First-principles data

Crystal & Symmetry & Case & Theory & Remark & Result \\
\hline
Zn(H$_{2}$PO$_{2}$)$_{2}$ & Pmma, orthorhombic & - & r2SCAN and r2SCAN+rVV10 & - & optical permittivity ε$_{opt}$ 2.69; ionic dielectric constant ε$_{ion}$ 2.50; n 1.64; refractive index anisotropy (Δn) 0.010; sub-bandgap reflectance 0.059; optical polarizability 10.6 Å³ per formula unit \\
CaIn$_{2}$O$_{4}$ & Cmcm, orthorhombic & - & DFT (r2SCAN) & - & rms displacement u$_{rms}$ of O along [100] at T = 298 K 0.076 angstrom; √⟨u_b²⟩ of O at 298 K 0.077 angstrom; O c-axis RMS displacement at 298 K 0.083 angstrom \\
Ba$_{5}$P$_{2}$OS & Cmc2$_{1}$, orthorhombic & - & DFT (r2SCAN) & - & NLO coefficient d$_{powder}$ 17.6 pm/V; max. d$_{SHG}$ (all polarizations parallel) 29.6 pm/V; Miller's delta 0.098 pm/V \\
Ba$_{2}$Y(BO$_{3}$)$_{2}$Cl & P2$_{1}$/m, monoclinic & calculated at 300 K & DFT (r2SCAN) & - & κ$_{lat}$ (a axis) 1.4 W m-1 K-1; b-axis lattice thermal conductivity 1.5 W m-1 K-1; lattice thermal conductivity along [001] 1.1 W m-1 K-1 \\
AgCuAl$_{2}$Se$_{4}$ & I-42m, tetragonal & - & r2SCAN with spin–orbit coupling & The undoped crystal's own electrons and holes change the coefficient by 10 μV/K or more up to 10¹⁸ per cm³ at 900 K, and the second set's often at heavier doping and lower temperature too. Those values hang on the gap, and on giving electrons and holes the same relaxation time. r2SCAN usually makes a gap too narrow. HSE06 gives these bands a gap of 1.68 eV & thermopower of the undoped material at 600 K assuming DOS-proportional scattering -884 μV K⁻¹; thermopower of the undoped material at 900 K assuming DOS-proportional scattering -575 μV K⁻¹ \\
Zn$_{3}$Mn$_{9}$O$_{16}$ & P-4m2, tetragonal & calculated at 600 K & r2SCAN+U & - & median free path of the heat carriers 42 nm; median group velocity v$_{g}$ of the heat carriers 3.3 km/s; median lifetime of heat-carrying phonons 9.4 ps \\
MnGeTeO$_{6}$ & P312, trigonal & calculated at 600 K & r2SCAN+U & - & median group velocity of heat-carrying phonons along the direction of highest thermal conductivity 2.7 km/s; median phonon lifetime (heat-carrying modes, κ$_{max}$ direction) 4.7 ps \\
Y$_{2}$ScIn$_{3}$Se$_{6}$ & C2/m, monoclinic & - & r2SCAN+rVV10 & - & average frequency weighted by the Y partial VDOS 142 cm-1; average frequency weighted by the Sc partial VDOS 188 cm-1; average frequency weighted by the In partial VDOS 51 cm-1; average frequency weighted by the Se partial VDOS 125 cm-1 \\